Calculated properties

With r2SCAN+rVV10 with HSE06 band edges, we obtain for Mg on Y's site in YAgTe2 in P-421m (in the growth that favours it most) a formation energy ΔEf with the Fermi level at the center of the bandgap of -0.02 eV.